Crystal	Space group	Method	K_0 [GPa]
CaMgSn2P4	No. 82	PET-MAD-S 1.6+D3(BJ) (machine-learned potential)	52